Computed values

tetragonal polymorph of ZrO2 (P42/nmc) with tin replacing 6.25% of the host cations, clamped to the polar phase's (111) plane at -2% biaxial strain, in its own lowest orientation, one quasi-random Zr30Sn2O64 cell; r2SCAN+rVV10 (remark: not checked against measurements); shortest lattice parameter of the pseudocubic cell: 5.071 Å; intermediate pseudocubic lattice parameter: 5.079 Å; largest pseudocubic lattice parameter: 5.227 Å
polar orthorhombic (Pca21) Hf0.5Zr0.5O2 with Sc on 12.5% of the cation sites and compensating vacancies on 3.12% of the O sites, clamped to the polar phase's (111) plane at 0% biaxial strain, in its own lowest orientation, one quasi-random Hf14Zr14Sc4O62 cell; PBEsol (remark: not checked against measurements); shortest lattice parameter of the pseudocubic cell: 5.041 Å; intermediate pseudocubic lattice parameter: 5.083 Å; largest pseudocubic lattice parameter: 5.206 Å
Sc-doped antipolar orthorhombic Pbca ZrO2 with 12.5% Sc on the cation sites and 3.12% charge-compensating O vacancies on the O sites, clamped to the polar phase's (001) plane at 0% biaxial strain, in its own lowest orientation, one quasi-random Zr28Sc4O62 cell; r2SCAN+rVV10 (remark: not checked against measurements); shortest lattice parameter of the pseudocubic cell: 5.064 Å; intermediate pseudocubic lattice parameter: 5.097 Å; largest pseudocubic lattice parameter: 5.232 Å
vacancy-compensated Nd-doped Pca2₁ HfO2, Nd on 6.25% of cation sites and vacancies on 1.56% of O sites, clamped to the polar phase's (001) plane at 0% biaxial strain, in its own lowest orientation, one quasi-random Hf30Nd2O63 cell; r2SCAN (remark: not checked against measurements); shortest lattice parameter of the pseudocubic cell: 5.054 Å; intermediate pseudocubic lattice parameter: 5.099 Å; largest pseudocubic lattice parameter: 5.275 Å
monoclinic P21/c ZrO2 co-doped with Ba (6.25%) and Ta (12.5%) on the cation sublattice, stress-free, one quasi-random Zr26Ta4Ba2O64 cell; r2SCAN+rVV10 (remark: not checked against measurements); shortest lattice parameter of the pseudocubic cell: 5.179 Å; intermediate pseudocubic lattice parameter: 5.236 Å; largest pseudocubic lattice parameter: 5.316 Å
vacancy-compensated Ba-doped Pca2₁ Hf0.5Zr0.5O2, Ba on 3.12% of cation sites and vacancies on 1.56% of O sites, clamped to the polar phase's (001) plane at +1% biaxial strain, in its own lowest orientation, one quasi-random Zr16Hf15BaO63 cell; PBEsol (remark: not checked against measurements); shortest lattice parameter of the pseudocubic cell: 5.017 Å; intermediate pseudocubic lattice parameter: 5.088 Å; largest pseudocubic lattice parameter: 5.315 Å
monoclinic (P21/c) Hf0.5Zr0.5O2 with Mg on 6.25% of the cation sites and Ta on 12.5% of the cation sites, stress-free, one quasi-random Hf13Zr13Ta4Mg2O64 cell; r2SCAN (remark: not checked against measurements); shortest lattice parameter of the pseudocubic cell: 5.103 Å; intermediate pseudocubic lattice parameter: 5.173 Å; largest pseudocubic lattice parameter: 5.293 Å
tetragonal (P42/nmc) HfO2 with Y on 6.25% of the cation sites and Mo on 3.12% of the cation sites, stress-free, one quasi-random Hf29Y2MoO64 cell; PBEsol (remark: not checked against measurements; the tetragonal cell has distorted in this method); shortest lattice parameter of the pseudocubic cell: 5.084 Å; intermediate pseudocubic lattice parameter: 5.095 Å; largest pseudocubic lattice parameter: 5.139 Å
centrosymmetric orthorhombic (Pbcn) HfO2 with Y dopants on 3.12% and P dopants on 3.12% of the metal sites, stress-free, one quasi-random Hf30YPO64 cell; r2SCAN (remark: not checked against measurements); shortest lattice parameter of the pseudocubic cell: 4.906 Å; intermediate pseudocubic lattice parameter: 5.195 Å; largest pseudocubic lattice parameter: 5.762 Å
non-polar orthorhombic (Pbcn) HfO2 with In on 6.25% of the cation sites and compensating vacancies on 1.56% of the O sites, clamped to the polar phase's (001) plane at -2% biaxial strain, in its own lowest orientation, one quasi-random Hf30In2O63 cell; r2SCAN+rVV10 (remark: not checked against measurements); shortest lattice parameter of the pseudocubic cell: 4.928 Å; intermediate pseudocubic lattice parameter: 5.127 Å; largest pseudocubic lattice parameter: 5.703 Å
antipolar orthorhombic (Pbca) HfO2 with Ca on 6.25% of the cation sites and compensating vacancies on 3.12% of the O sites, clamped to the polar phase's (111) plane at -2% biaxial strain, in its own lowest orientation, one quasi-random Hf30Ca2O62 cell; r2SCAN+rVV10 (remark: not checked against measurements); shortest lattice parameter of the pseudocubic cell: 4.975 Å; intermediate pseudocubic lattice parameter: 5.065 Å; largest pseudocubic lattice parameter: 5.204 Å
antipolar orthorhombic (Pbca) ZrO2 with C on 3.12% of the anion sites and compensating vacancies on 3.12% of the O sites, stress-free, Zr32C2O60 cell; PBEsol (remark: not checked against measurements); shortest lattice parameter of the pseudocubic cell: 5.054 Å; intermediate pseudocubic lattice parameter: 5.097 Å; largest pseudocubic lattice parameter: 5.223 Å
monoclinic Hf0.25Zr0.75O2, space group P21/c, doped with gallium (6.25% of cation sites) and containing 1.56% compensating oxygen vacancies, stress-free, one quasi-random Zr23Hf7Ga2O63 cell; r2SCAN (remark: not checked against measurements); shortest lattice parameter of the pseudocubic cell: 5.145 Å; intermediate pseudocubic lattice parameter: 5.179 Å; largest pseudocubic lattice parameter: 5.332 Å
centrosymmetric orthorhombic (Pbcn) HfO2 with Al dopants on 12.5% and W dopants on 6.25% of the metal sites, stress-free, one quasi-random Hf26Al4W2O64 cell; PBEsol (remark: not checked against measurements); shortest lattice parameter of the pseudocubic cell: 4.838 Å; intermediate pseudocubic lattice parameter: 5.130 Å; largest pseudocubic lattice parameter: 5.656 Å
antipolar o-Hf0.5Zr0.5O2 (Pbca) with 3.12% of cation sites occupied by Ga and 3.12% by P, stress-free, one quasi-random Hf15Zr15GaPO64 cell; r2SCAN+rVV10 (remark: not checked against measurements); shortest lattice parameter of the pseudocubic cell: 5.011 Å; intermediate pseudocubic lattice parameter: 5.073 Å; largest pseudocubic lattice parameter: 5.238 Å
noncentrosymmetric orthorhombic Pca2₁ polymorph of ZrO2, clamped to the polar phase's (011) plane at +1% biaxial strain, in its own lowest orientation; r2SCAN+rVV10 (remark: not checked against measurements); shortest lattice parameter of the pseudocubic cell: 5.062 Å; intermediate pseudocubic lattice parameter: 5.091 Å; largest pseudocubic lattice parameter: 5.323 Å
tetragonal (P42/nmc) ZrO2 with C on 1.56% of the anion sites and compensating vacancies on 1.56% of the O sites, stress-free, Zr32CO62 cell; r2SCAN+rVV10 (remark: not checked against measurements); shortest lattice parameter of the pseudocubic cell: 5.092 Å; intermediate pseudocubic lattice parameter: 5.092 Å; largest pseudocubic lattice parameter: 5.178 Å
t-phase Hf0.75Zr0.25O2 (P42/nmc) with 6.25% Ga (cation-site basis) and 1.56% compensating O vacancies (O-site basis), stress-free, one quasi-random Hf23Zr7Ga2O63 cell; PBEsol (remark: not checked against measurements; the tetragonal cell is distorted, and is tetragonal only on average); shortest lattice parameter of the pseudocubic cell: 5.057 Å; intermediate pseudocubic lattice parameter: 5.074 Å; largest pseudocubic lattice parameter: 5.172 Å
antipolar orthorhombic (Pbca) HfO2 with Ba on 6.25% of the cation sites and Ta on 12.5% of the cation sites, stress-free, one quasi-random Hf26Ta4Ba2O64 cell; PBEsol (remark: not checked against measurements); shortest lattice parameter of the pseudocubic cell: 5.026 Å; intermediate pseudocubic lattice parameter: 5.080 Å; largest pseudocubic lattice parameter: 5.251 Å
antipolar orthorhombic (Pbca) HfO2 with Sc on 12.5% of the cation sites and compensating vacancies on 3.12% of the O sites, clamped to the polar phase's (111) plane at -2% biaxial strain, in its own lowest orientation, one quasi-random Hf28Sc4O62 cell; LDA (remark: not checked against measurements); shortest lattice parameter of the pseudocubic cell: 4.941 Å; intermediate pseudocubic lattice parameter: 4.996 Å; largest pseudocubic lattice parameter: 5.107 Å
polar orthorhombic (Pca21) Hf0.5Zr0.5O2 with Ca on 6.25% of the cation sites and compensating vacancies on 3.12% of the O sites, clamped to the polar phase's (111) plane at 0% biaxial strain, in its own lowest orientation, one quasi-random Hf15Zr15Ca2O62 cell; r2SCAN (remark: not checked against measurements); shortest lattice parameter of the pseudocubic cell: 5.059 Å; intermediate pseudocubic lattice parameter: 5.122 Å; largest pseudocubic lattice parameter: 5.267 Å
antipolar orthorhombic (Pbca) ZrO2 with Ca on 6.25% of the cation sites and compensating vacancies on 3.12% of the O sites, clamped to the polar phase's (111) plane at -2% biaxial strain, in its own lowest orientation, one quasi-random Zr30Ca2O62 cell; r2SCAN+rVV10 (remark: not checked against measurements); shortest lattice parameter of the pseudocubic cell: 5.027 Å; intermediate pseudocubic lattice parameter: 5.106 Å; largest pseudocubic lattice parameter: 5.223 Å
Be-doped antipolar orthorhombic Pbca Hf0.5Zr0.5O2 with 3.12% Be on the cation sites and 1.56% charge-compensating O vacancies on the O sites, clamped to the polar phase's (111) plane at 0% biaxial strain, in its own lowest orientation, one quasi-random Zr16Hf15BeO63 cell; r2SCAN (remark: not checked against measurements); shortest lattice parameter of the pseudocubic cell: 5.036 Å; intermediate pseudocubic lattice parameter: 5.097 Å; largest pseudocubic lattice parameter: 5.263 Å
antipolar o-ZrO2 (Pbca) with 9.38% of cation sites occupied by Y and 9.38% by V, stress-free, one quasi-random Zr26Y3V3O64 cell; LDA (remark: not checked against measurements); shortest lattice parameter of the pseudocubic cell: 4.971 Å; intermediate pseudocubic lattice parameter: 5.025 Å; largest pseudocubic lattice parameter: 5.195 Å
t-phase HfO2 (P42/nmc) with 6.25% Ba (cation-site basis) and 3.12% compensating O vacancies (O-site basis), clamped to the polar phase's (111) plane at 0% biaxial strain, in its own lowest orientation, one quasi-random Hf30Ba2O62 cell; PBEsol (remark: not checked against measurements; the tetragonal cell is distorted, and is tetragonal only on average); shortest lattice parameter of the pseudocubic cell: 5.084 Å; intermediate pseudocubic lattice parameter: 5.150 Å; largest pseudocubic lattice parameter: 5.177 Å
La-doped antipolar orthorhombic Pbca HfO2 with 6.25% La on the cation sites and 1.56% charge-compensating O vacancies on the O sites, clamped to the polar phase's (001) plane at +1% biaxial strain, in its own lowest orientation, one quasi-random Hf30La2O63 cell; PBEsol (remark: not checked against measurements); shortest lattice parameter of the pseudocubic cell: 4.990 Å; intermediate pseudocubic lattice parameter: 5.094 Å; largest pseudocubic lattice parameter: 5.312 Å
centrosymmetric orthorhombic (Pbcn) Hf0.5Zr0.5O2 with Sc dopants on 9.38% and V dopants on 9.38% of the metal sites, stress-free, one quasi-random Hf13Zr13Sc3V3O64 cell; PBEsol (remark: not checked against measurements); shortest lattice parameter of the pseudocubic cell: 4.895 Å; intermediate pseudocubic lattice parameter: 5.153 Å; largest pseudocubic lattice parameter: 5.670 Å
Al-doped antipolar orthorhombic Pbca ZrO2 with 12.5% Al on the cation sites and 3.12% charge-compensating O vacancies on the O sites, clamped to the polar phase's (001) plane at -2% biaxial strain, in its own lowest orientation, one quasi-random Zr28Al4O62 cell; PBEsol (remark: not checked against measurements); shortest lattice parameter of the pseudocubic cell: 4.919 Å; intermediate pseudocubic lattice parameter: 5.120 Å; largest pseudocubic lattice parameter: 5.190 Å
vacancy-compensated Nd-doped Pca2₁ ZrO2, Nd on 6.25% of cation sites and vacancies on 1.56% of O sites, clamped to the polar phase's (111) plane at -2% biaxial strain, in its own lowest orientation, one quasi-random Zr30Nd2O63 cell; PBEsol (remark: not checked against measurements); shortest lattice parameter of the pseudocubic cell: 5.063 Å; intermediate pseudocubic lattice parameter: 5.095 Å; largest pseudocubic lattice parameter: 5.231 Å
antipolar Pbca Hf0.5Zr0.5O2 co-doped with 6.25% Sc on the cation sublattice and 3.12% Cl on the anion sublattice, stress-free, one quasi-random Hf15Zr15Sc2O62Cl2 cell; PBEsol (remark: not checked against measurements); shortest lattice parameter of the pseudocubic cell: 5.030 Å; intermediate pseudocubic lattice parameter: 5.084 Å; largest pseudocubic lattice parameter: 5.259 Å
Ga-doped antipolar orthorhombic Pbca ZrO2 with 6.25% Ga on the cation sites and 1.56% charge-compensating O vacancies on the O sites, clamped to the polar phase's (001) plane at +3% biaxial strain, in its own lowest orientation, one quasi-random Zr30Ga2O63 cell; PBEsol (remark: not checked against measurements); shortest lattice parameter of the pseudocubic cell: 4.889 Å; intermediate pseudocubic lattice parameter: 5.192 Å; largest pseudocubic lattice parameter: 5.405 Å